Task: estimate the DFT-r2SCAN result for Ti2RhPt9 (space group P4/mmm) (remark: metallic, and in good metals electrons carry most of the heat).
Answer: bulk over shear modulus 2.49, longitudinal sound speed 4.65 km/s, transverse sound speed 2.38 km/s, mean sound speed 2.67 km/s, Debye temperature 322 K and minimum lattice thermal conductivity 0.86 W/(m K)

Task: estimate the DFT-r2SCAN result for Sc$_{4}$CSb$_{2}$ (space group I4/mmm) (remark: metallic, and in good metals electrons carry most of the heat).
Answer: bulk over shear modulus 1.77, longitudinal sound speed 5.45 km/s, transverse sound speed 3.10 km/s, mean sound speed 3.44 km/s, Debye temperature 372 K and minimum lattice thermal conductivity 0.85 W/(m K)

Task: estimate the DFT-r2SCAN result for GdNaO$_{2}$ (space group I4$_{1}$/amd).
Answer: bulk over shear modulus 1.79, longitudinal sound speed 5.29 km/s, transverse sound speed 2.99 km/s, mean sound speed 3.33 km/s, Debye temperature 410 K and minimum lattice thermal conductivity 1.1 W/(m K)

Task: estimate the DFT-r2SCAN result for GaZn$_{3}$Pt$_{2}$Ca$_{2}$ (space group Cm) (remark: metallic, and in good metals electrons carry most of the heat).
Answer: bulk over shear modulus 2.22, longitudinal sound speed 3.29 km/s, transverse sound speed 1.75 km/s, mean sound speed 1.95 km/s, Debye temperature 217 K and minimum lattice thermal conductivity 0.53 W/(m K)